Computed values

Q: What does r2SCAN+rVV10 give for the reaction Sc (adatom) + Al (top layer) → Sc (top layer) + Al (adatom) (incorporation of an adatom) on clean AlN(10-10) (1.23 nm² cell)?
A: The d_avg(Sc–host) for the Sc adatom's bonds is 2.05 angstrom and the mean bond length ⟨d(Sc–host)⟩ for Sc in the first surface layer is 2.35 angstrom.

Task: estimate the r2SCAN+rVV10 result for the reaction Sc (adatom) + In (top layer) → Sc (top layer) + In (adatom) (incorporation of an adatom) on clean InN (11-20) facet (surface supercell of 1.40 nm²).
Answer: d_avg(Sc–host) for the Sc adatom's bonds 2.53 angstrom and mean bond length ⟨d(Sc–host)⟩ for Sc in the first surface layer 2.02 angstrom